Simulation summary

According to HSE06 hybrid DFT, Si on La's site in hexagonal La2O3 in P-3m1 has a net spin moment (charge +1) of 0 μB and a net spin moment (charge -1) of 0 μB.
According to r2SCAN meta-GGA, the (110) face of magnesium niobate (MgNb$_{2}$O$_{6}$) in #136 (terminated by 2 O, with O beneath) has an outer atoms move out from slab middle (O) of -0.04 Å.
According to r2SCAN with HSE06 band edges, a strontium vacancy in strontium metavanadate (SrV$_{2}$O$_{6}$) in #12 (Δμ at the growth limit of lowest defect ΔH$_{f}$) (remark: The perfect crystal gains by a distortion that a defect or a carrier set off in another calculation, so it is probably unstable at 0 K, and these numbers are for the undistorted form) has a formation energy with Fermi level in mid gap of 1.42 eV.
According to r2SCAN meta-GGA, the (110) face of silver zinc aluminum sulfide (AgZn$_{2}$AlS$_{4}$) in #121 (AgAlS$_{2}$-terminated, with S beneath, from the bulk band edges) has an electron affinity of 3.75 eV.
At the PBE0 level, a hafnium substitutional on zirconium adjacent to a calcium substitutional on zirconium in baddeleyite (zirconia) shows a binding energy (positive if they attract) (Ca_Zr(-2) + Hf_Zr(0) → Ca_Zr–Hf_Zr(-2)) of 0.02 eV.
According to r2SCAN+rVV10 with HSE06 band edges, a fluorine substitutional on tellurium in barium tritelluride (BaTe$_{3}$) in #113 (Wyckoff position 4e at (0.2, 0.7, 0.5)) has a unpaired electrons (charge +1) of 0.00, a unpaired electrons (charge 0) of 1 and a unpaired electrons (charge -1) of 0.00.
According to r2SCAN meta-GGA, a random alloy of Cu2ZnSiSe2.5S1.5 in Pmn21 has an energy of formation of -0.55 eV per atom.
At the r2SCAN+rVV10 level, the (0001) surface of ZrMo2O8 in P-31c (ending in 3 O over 3 Mo, from the bulk band edges) shows an ionization potential of 9.12 eV.